Computed values

crystal	symmetry	system	method	result
NaBaSr<sub>3</sub>Ta<sub>3</sub>O<sub>12</sub>	R-3m	-	r2SCAN+rVV10	electron effective mass 0.78 m_e
MgAg<sub>3</sub>Zn<sub>3</sub>	P6<sub>3</sub>/m	(0001) face, 9.0 Å thin film	DFT-PBEsol	surface energy 1.00 J/m2
MoCo<sub>3</sub>Si<sub>4</sub>	R3	substitutional Al impurity at the Si site (next to 6 Co, 1 Mo and 6 Si), 1/16 substitution	r2SCAN-L	density of states within about 0.4 eV of the Fermi level 0.753 states/eV per atom
AgSO<sub>4</sub>	I-4	(100) face, 5.9 Å thin film	DFT-PBEsol	work function 7.23 eV
GaAlInN<sub>3</sub>	Cc	-	LAK	median energy of the optical transitions 7.992 eV
L12 Pt<sub>3</sub>Ag	-	substitutional Pb impurity at the Ag site, 1/8 substitution	DFT-PBEsol	substitution energy 0.04 eV
Fe<sub>3</sub>Pt	Pm-3n	neutral Fe-on-Pt antisite defect, supercell size: 32 atoms, chemical potential limit: Fe-rich	DFT-PBEsol	formation energy 0.25 eV
GeHfBr<sub>6</sub>	C2/m	-	rev-vdW-DF2	volume 30.9 Å³/atom
BaIr<sub>4</sub>Si<sub>4</sub>	I4/m	(001) face, 6.1 Å thin film	r2SCAN+SOC	density of states within about 0.2 eV of the Fermi level 0.564 states/eV per atom
Ti2IrPdCu2Al2	P-4m2	-	DFT-r2SCAN	lattice constant a 4.297 Å; lattice constant c 6.097 Å
SiC2N4	Pn-3m	-	PET-MAD-S 1.6 (machine-learned potential)	volume 20.8 Å³/atom
YAuO<sub>2</sub>	P6<sub>3</sub>/mmc	(10-10) face, 12.2 Å thin film	DFT-PBEsol	ionization potential 5.53 eV